α-quartz SiO<sub>2</sub>(0001) with a geminal silanol density of 9.7 nm⁻², C atom (in C4H12N, which has no bond to the surface; bonded to 3 H and C; one of 2 alike) of reacted HNEt2 (turned into C4H12N (with H from the slab, with no bond to the surface)), adsorbate coverage of 0.70 per nm² / r2SCAN+rVV10 (remark: other products may be lower) / bond length C-H: 1.09 Å / bond length C-C: 1.51 Å / height above the adsorbate-free surface's top heavy atom: 2.0 Å
monoclinic hafnium oxide, substitutional carbon impurity at the oxygen site paired with a substitutional magnesium impurity at the hafnium site, charge 0, spin 1, on the O site with 3 Hf at a mean 2.08 Å, about C1 symmetry, nucleus: O with 3 Hf at 2.02 to 2.11 Å, 2.73 Å from the atom with the most spin / DD-PBE0 on HSE06 geometries (remark: the ground state is unsure) / isotropic ¹⁷O hyperfine coupling a: -8.47 MHz / axial ¹⁷O hyperfine coupling b (A∥ = a + 2b): -3.14 MHz / net spin on the atom (in its Voronoi cell): 0.042 electrons